DFT results

formula, symmetry, system, method, result
Y2ScBN4, Pmm2, -, GGA-PBE, enthalpy of formation -0.86 eV/atom
Nb2Mo2SSe7, P3m1, +0.8% uniaxial strain along [1-100], PBE+D3(BJ), "near-Fermi-level density of states (DOS, window half-width ≈ 0.4 eV) 0.384 states/eV per atom; strain energy 0.551 meV per atom; uniaxial stress (tension positive) 1.210 GPa"
Sn4AgAu3, "Pmma, #51", -, MACE-MPA-0 (machine-learned potential), enthalpy of formation -0.13 eV/atom
ordered Ge0.5Si0.5S2, "I-4, #82", (001)-plane biaxial strain: +2%, GGA-PBEsol, unit-cell edge length a 5.654 Å; length of lattice vector c 8.605 Å; ρ_calc 2.764 g/cm^3; avg. NN distance r_NN 2.153 Å; shortest center-to-vertex distance in the Si coordination polyhedron 2.136 Å; longest Si bond length in the first coordination shell 2.136 Å
Ga3AlIn2N6, P31m, -, r2SCAN meta-GGA, unit-cell edge length a 5.699 Å; length of lattice vector c 5.330 Å; ρ_calc 6.090 g/cm^3; avg. NN distance r_NN 1.949 Å; shortest center-to-vertex distance in the Ga coordination polyhedron 1.940 Å; longest Ga bond length in the first coordination shell 2.002 Å
Ti2ZrN2O, "I4mm, #107", (100)-plane biaxial strain: +1.5%, r2SCAN meta-GGA, volume per atom 10.7 A^3/atom
PdMnSbBi, "P3m1, #156", "+1.5% biaxial strain in (0001), no Poisson relaxation", GGA-PBEsol, avg. NN distance r_NN 2.746 Å; shortest center-to-vertex distance in the Pd coordination polyhedron 2.683 Å; longest Pd bond length in the first coordination shell 2.857 Å
antiperovskite SnCa3O, -, (001)-plane biaxial strain: -0.75%, GGA-PBEsol, theoretical band gap 0.00 eV
Al5InP2As4, "Pmm2, #25", (010)-plane biaxial strain: -2.4%, GGA-PBEsol, electron band mass 0.38 m_e
wurtzite magnesium monoxide, "P63mc, #186", at 4.5 GPa, GGA-PBEsol, reciprocal of the direction-averaged inverse hole effective mass 0.845 m_e
lanthanum scandium oxide (LaScO3), "P3m1, #156", at 2 GPa, GGA-PBE, reciprocal of the direction-averaged inverse hole effective mass 1.974 m_e
GaBN2, "R3m, #160", -, PET-OMat-S (machine-learned potential), volume per atom 8.8 A^3/atom
Zr2BiKO6, "Amm2, #38", -, GGA-PBE, ρ_calc 5.895 g/cm^3; avg. NN distance r_NN 2.153 Å; unit-cell edge length a 8.371 Å; lattice constant b 5.863 Å; length of lattice vector c 6.044 Å; average distance from the Bi site to its first coordination shell 2.165 Å
InCuI3Br, "Cm, #8", -, optB88-vdW, theoretical band gap 0.15 eV
AgBP2S6, -, "sheet, -1.5% biaxial strain in its plane", PBE0@PBE, theoretical band gap 3.04 eV
ordered Hf0.5Ti0.5B, "Pmc21, #26", "ε_[100] = -1%, uniaxial", PET-MAD-S 1.6 (machine-learned potential), strain energy 1.568 meV per atom; uniaxial stress (tension positive) -4.237 GPa